First-principles data

Task: estimate the DFT-r2SCAN result for iridium on the hafnium site in tetragonal HfO2 (space group P42/nmc) (remark: this charge state isn't settled).
Answer: nearest-neighbor Ir-O distance (charge state +1) 1.89 Å, Ir displacement from the ideal lattice site, charge state +1 0.37 Å, nearest-neighbor Ir-O distance (charge state 0) 1.97 Å, Ir displacement from the ideal lattice site, charge state 0 0.34 Å, nearest-neighbor Ir-O distance (charge state -1) 2.05 Å and Ir displacement from the ideal lattice site, charge state -1 0.40 Å

Task: estimate the DFT-HSE06 result for iridium on the lithium site in ferroelectric LiNbO3 (space group R3c).
Answer: nearest-neighbor Ir-O distance (charge state +3) 1.96 Å, Ir displacement from the ideal lattice site, charge state +3 0.24 Å, nearest-neighbor Ir-O distance (charge state +2) 2.04 Å, Ir displacement from the ideal lattice site, charge state +2 0.28 Å, nearest-neighbor Ir-O distance (charge state -2) 1.99 Å and Ir displacement from the ideal lattice site, charge state -2 0.98 Å